- the aqueous equilibrium [TiO(OH)4]²⁻ + C4H6O6 ⇌ [Ti(C4H3O6)(OH)3(H2O)]²⁻ + H2O, ligand, in any protonation state: L-tartrate: ωB97M-V/SMD//B3LYP-D4 with 12 explicit outer waters plus a DLPNO-CCSD(T) correction found without them (remark: not checked against measurements, and ωB97M-V/SMD's mean absolute error on binding constants is 1.8 log units) log10 of the equilibrium constant at 25 °C 15.5
- non-crystalline InGaZnO4, O atom (bonded to 1 Ga and 2 Zn; 1.70 Å from the defect) at interstitial H (charge +1; as a hydroxyl; nearest metals Ga at 2.4 Å, Zn at 2.6 Å, Ga at 2.6 Å, Ga at 3.1 Å and Zn at 3.1 Å): HSE06 on r2SCAN geometries (remark: such values missed their lab check; a learned potential made the glass; the sign means little, as η is near 1) quadrupole coupling C_Q of ¹⁷O 3.44 MHz
- wurtzite GaN alloyed with Zn and Si at 16.7% and 16.7% of the cation sites, respectively, (0001) film at 0% biaxial strain, one quasi-random Ga32Zn8Si8N48 cell: DFT-PBEsol (remark: not checked against measurements) longitudinal sound speed along c at open circuit 8.15 km/s
- a-In–Ga–Zn–O with cation ratio In:Ga:Zn = 1:3:6, O atom (neighbours Ga at 1.79 Å (which has 3 O), Zn at 1.91 Å (4 O), Zn at 1.94 Å (4 O); 3.23 Å from the defect) at an O vacancy (charge +1; the missing O was bonded to 1 Ga and 2 Zn; nearest metals Ga at 1.6 Å, Zn at 1.7 Å, Zn at 2.6 Å, Ga at 3.0 Å and Zn at 3.7 Å): LAK on r2SCAN geometries (remark: not checked against measurements; a learned potential made the glass; this form is never the stable one in HSE06) isotropic ¹⁷O hyperfine coupling -23.2 MHz, principal ¹⁷O hyperfine value (smallest in size) -10.3 MHz, principal ¹⁷O hyperfine value (middle in size) -11.0 MHz, principal ¹⁷O hyperfine value (largest in size) -48.4 MHz